Calculated properties

[r²SCAN+SOC] Ag3TeSe4 (Pmn2_1) (remark: doubtful: it includes the strain energy of another functional's geometry): formation energy = 0.02 eV/atom
[HSE06] Sc3RhCu2 (P-3m1) (remark: doubtful: it includes the strain energy of another functional's geometry): formation energy = -0.60 eV/atom
[PBEsol] Ni6SiSb (P4/mmm), substitutional Sn impurity at the Si site, 1 in every 4 substituted: density of states within about 0.4 eV of the Fermi level = 0.635 states/eV per atom
[PBEsol] Nb5Si4 (P6_3/mcm): density of states within about 0.4 eV of the Fermi level = 0.535 states/eV per atom
[r²SCAN-L] Ta2NbVN4 (Pmm2), neutral Nb-on-vanadium antisite defect, supercell size: 32 atoms: density of states within about 0.4 eV of the Fermi level = 0.112 states/eV per atom
[r²SCAN+SOC] Ti6IrGe2 (P-62m), neutral vacancy on the Ti sublattice (14-fold site), 27-atom supercell, elemental reference states: formation energy = 2.48 eV
[PBEsol] ZnCN2 (R-3m), neutral F interstitial defect, 32-atom supercell, elemental reference states (remark: doubtful): formation energy = 0.61 eV
[r2SCAN] WP2 (Cmc21), Al substituting for W, 8.33% Al: density of states within about 0.4 eV of the Fermi level = 0.200 states/eV per atom
[r²SCAN+SOC] In4NAs2Sb (R3m): density of states within about 0.4 eV of the Fermi level = 0.102 states/eV per atom
[r2SCAN] Ca2CuF8 (C2/m), (100) surface, film thickness 4.4 Å: electron affinity = 6.16 eV
[r2SCAN] Cd5Zn2Se7 (R3m): calculated widest gap near the Fermi level = 1.085 eV, calculated gap between filled and empty levels = 1.085 eV
[PBEsol] MoCu3Se4 (P-43m), P substituting for Se, 1 in 16: substitution energy = -0.18 eV
[r2SCAN] Ge2Si2C (Imm2), Al substituting for Si (site 1 of 4), 1 in 20: density of states within about 0.4 eV of the Fermi level = 0.099 states/eV per atom
[PBEsol] A15 V3Al, substitutional Bi impurity at the Al site, 1 in every 8 substituted: substitution energy = 0.89 eV
[r²SCAN+D3(BJ)] Ga4BAs3Sb2 (R3m), neutral vacancy on the As sublattice (site 1 of 3), supercell size: 40 atoms (remark: doubtful: the moment doesn't fit the electron count, so bands are partly filled on this k-mesh): net spin moment of the cell = 0.556 μB, largest spin moment on one atom = 0.089 μB
[LDA] GeO (Pca2_1): calculated band gap = 1.79 eV
[HISS] tau-MnAl: density of states within about 0.4 eV of the Fermi level = 0.340 states/eV per atom, spin polarisation near the Fermi level = -14.98 %, largest spin moment on one atom = 4.305 μB [observed: MnAl (τ, P4/mmm): ordered moment 1.94 μB (for Mn)]
[rVV10] WMoS3Se (P2/m), 2D sheet, 2L: ionization potential = 5.72 eV
[BEEF-vdW] Ta4V4Ga3Ge (P2/m) (remark: doubtful: it includes the strain energy of another functional's geometry): formation energy = -0.21 eV/atom
[PET-OMat-S (machine-learned potential)] AgCuAl2Se4 (I-42m) (remark: without LO-TO splitting): highest zone-center phonon = 371 cm-1
[r2SCAN] ScRhAs (P-62m), (10-10) surface, film thickness 17.0 Å: mean distance to the nearest neighbour = 2.588 Å, distance between the film's outermost nuclei = 15.92 Å, shortest distance between two atoms = 2.479 Å
[PBEsol] Cd2Zn2S3Se (R3m), (11-20) surface, film thickness 8.0 Å: electron affinity = 4.12 eV
[HSE06] Y8C2Bi3Sb (Amm2): density of states within about 0.4 eV of the Fermi level = 0.610 states/eV per atom
[r2SCAN] PtPd (P-6m2), (11-20) surface, film thickness 9.5 Å: mean distance to the nearest neighbour = 2.642 Å, distance between the film's outermost nuclei = 8.157 Å, shortest distance between two atoms = 2.601 Å